First-principles data

We ran r²SCAN+rVV10 on an ordered K₀.₅Li₀.₅ZnAs(0001) slab [P3̄m1, #164] and found that its surface energy σ is 0.49 J/m2. We ran r²SCAN+rVV10 on a Cs₂Ge₂Te₅(110) slab [C2/c, #15] and found that its surface energy σ is 0.21 J/m2. When the (310) surface of Li6Cd5SnSb4 [I-4] is calculated with r²SCAN+rVV10, the surface energy σ is 0.66 J/m2. We ran r2SCAN on a Ta₃B₂(221) slab [P4/mbm, #127] and found that its surface energy σ is 3.52 J/m2.